Simulation summary

Crystal & Space group & System & Functional & Remark & Energy of the defect's acceptor level (E$_{VBM}$ = 0) [eV] & Distance of the deepest charge transition level from the closer band edge [eV] \\
\hline
barium strontium oxide BaSr$_{2}$O$_{3}$ & P-3m1 & Ag-for-Sr substitution & r2SCAN, against HSE06's band edges & - & 1.56 & 1.56 \\
ordered Sn$_{0.5}$Ge$_{0.5}$Te & Pm & Cl interstitial & a hydrogen-like model (on r2SCAN+rVV10's band mass) & a hydrogen-like estimate & 0.00 & 0.00 \\
AgCuHgSnTe4 & I-4 & interstitial As & a hydrogen-like model (on r2SCAN's band mass) & a hydrogen-like estimate & 0.05 & 0.05 \\
zinc beryllium selenide ZnBe$_{2}$Se$_{3}$ & Cc & N-for-Se substitution & a hydrogen-like model (on r2SCAN's band mass) & a hydrogen-like estimate & 0.10 & 0.10 \\